Computed values

Calculations on one impact of a neutral 25 eV H atom on Cl-terminated Si(100)-(2×1) (one Cl per dimer atom) (incident along the normal, on a line that passes 1.91 Å from Si 1.2 Å below the top and 0.14 Å from Si 2.5 Å below the top, slab at 0 K, at the moment of the greatest force on the projectile) with r²SCAN molecular dynamics (remark: the pseudopotentials make the closest collision's repulsion too low; one trajectory, not a mean) yield a F_net on the projectile of 103.3 eV/Å, an instantaneous distance of the projectile from the nearest silicon atom of 0.69 Å, a depth of the projectile relative to the highest host atom (positive below, negative above) of 1.80 Å and a kinetic energy (KE) of the impinging particle of 1.11 eV. Calculations on one impact of a neutral 25 eV H atom on bare W(110) surface (normal impact on a slab at 0 K, aimed 0.1 Å away from the topmost W, with a top W atom 0.10 Å off the incident axis and another W, 2.1 Å deep, 1.48 Å off it, taken when the force acting on the projectile is strongest) with r²SCAN molecular dynamics (remark: one trajectory, not a mean; leaves out the loss to the electrons, which may be larger) yield a F_net on the projectile of 123.5 eV/Å, an instantaneous distance of the projectile from the nearest tungsten atom of 0.81 Å, a depth of the projectile relative to the highest host atom (positive below, negative above) of -0.80 Å and a kinetic energy (KE) of the impinging particle of 0.47 eV. With r²SCAN molecular dynamics, we obtain for one impact of a neutral 6.8 eV Xe atom on bare Pt(111) surface (incidence angle 45° from the surface normal, impact parameters 0.70 and 1.57 Å to two top-layer Pt atoms, slab at 0 K, at peak force on the projectile) (remark: one trajectory, not a mean) a F_net on the projectile of 11.6 eV/Å, an instantaneous distance of the projectile from the nearest platinum atom of 2.17 Å, a depth of the projectile relative to the highest host atom (positive below, negative above) of -1.77 Å and a kinetic energy (KE) of the impinging particle of 2.55 eV. Calculations on one impact of a neutral 50 eV Ar atom on initially bare Cu(111), after adding 9.1 Cl per nm² (incident along the normal, aimed at a point 0.1 Å from the middle of the widest gap between the top atoms, on a line that passes 0.09 Å from Cu 0.5 Å below the top and 1.39 Å from Cu 2.5 Å below the top, slab at 0 K, at the moment of the greatest force on the projectile) with r²SCAN molecular dynamics (remark: the pseudopotentials make the closest collision's repulsion too high; one trajectory, not a mean) yield a F_net on the projectile of 136.7 eV/Å, an instantaneous distance of the projectile from the nearest copper atom of 1.22 Å, a depth of the projectile relative to the highest host atom (positive below, negative above) of -0.60 Å and a kinetic energy (KE) of the impinging particle of 5.26 eV. With r²SCAN molecular dynamics, we obtain for one impact of a neutral 25 eV Ar atom on rearranged form of amorphous SiO2 with F (incident along the normal, on a line that passes 0.81 Å from F at the top and 1.47 Å from Si 1.3 Å below the top, slab at 0 K, at the moment of the greatest force on the projectile) (remark: one trajectory, not a mean; a learned potential made the glass) a F_net on the projectile of 25.2 eV/Å, an instantaneous distance of the projectile from the nearest fluorine atom of 1.62 Å and a depth of the projectile relative to the highest host atom (positive below, negative above) of -1.06 Å. Calculations on one impact of a neutral 14 eV Ar atom on graphite cut parallel to the (0001) plane (incidence angle 45° from the surface normal, impact parameters 1.90 and 1.47 Å to two top-layer C atoms, slab at 0 K, at peak force on the projectile) with r²SCAN molecular dynamics (remark: one trajectory, not a mean) yield a F_net on the projectile of 12.2 eV/Å, an instantaneous distance of the projectile from the nearest carbon atom of 2.09 Å, a depth of the projectile relative to the highest host atom (positive below, negative above) of -1.63 Å and a kinetic energy (KE) of the impinging particle of 6.79 eV.